[RPBE//rev-vdW-DF2] SiH3CH3 adsorbed on Si-terminated tetragonal WSi2(112) precovered with 8.0 Cl per nm², 1.24 nm² cell (remark: the same calculation in rev-vdW-DF2 missed its lab check on clean surfaces; the surface itself rearranges; the layer rearranges into a lower form than its reference; may include a further rebuilding of the surface): ΔE_ads (negative for stable adsorption) = 0.16 eV, weakening of adsorption relative to the clean surface (positive if weaker) = 0.01 eV
[r2SCAN+rVV10] atomic N adsorbed on Ge(111), with one Cl on each top Ge atom, coverage 0.80 per nm² (remark: not checked against measurements; a bond of the surface opens): binding energy to the surface (negative if bound) = -2.66 eV, energy of adsorption from half an isolated N2 molecule = 2.13 eV
[rev-vdW-DF2] CH3CH2I on the (110) surface of molybdenum precovered with 10.7 CO species per nm², lateral cell area: 1.12 nm² (remark: this method missed its lab check on clean surfaces): ΔE_ads (negative for stable adsorption) = -0.44 eV, weakening of adsorption relative to the clean surface (positive if weaker) = 0.97 eV
[rev-vdW-DF2] NO adsorbed on Ru(0001) precovered with 2.9 CH2CHCH2 per nm², 1.02 nm² cell (remark: this method missed its lab check on clean surfaces): ΔE_ads (negative for stable adsorption) = -3.07 eV, weakening of adsorption relative to the clean surface (positive if weaker) = -0.20 eV
[rev-vdW-DF2] Rh(acac)(cod) adsorbed on Rh(211) precovered with 4.5 Si per nm², 1.78 nm² cell, acac: acetylacetonate, cod: 1,5-cyclooctadiene (remark: this method missed its lab check on clean surfaces): ΔE_ads (negative for stable adsorption) = -3.19 eV
[optB88-vdW//rev-vdW-DF2] CH3 adsorbed on an Ir(111) slab already carrying 2.5 Me-amd per nm², 1.61 nm² cell, Me-amd: N,N'-dimethylacetamidinate (remark: the same calculation in rev-vdW-DF2 missed its lab check on clean surfaces): ΔE_ads (negative for stable adsorption) = -2.20 eV
[rev-vdW-DF2//r2SCAN+rVV10] MoO2Cl2 adsorbed on Si(111), with one F on each top Si atom, coverage 0.87 per nm², intact (remark: not checked against measurements; an idealized termination): binding energy to the surface (negative if bound) = -0.33 eV
[r2SCAN+rVV10//rev-vdW-DF2] CH2CO adsorbed on the (010) surface of NiSi with mixed Ni/Si termination (lattice parameters b < a < c) (remark: the same calculation in rev-vdW-DF2 missed its lab check): ΔE_ads (negative for stable adsorption) = -2.95 eV, formation energy w.r.t. CH4(g) + H2O(g) + H2(g) = 1.34 eV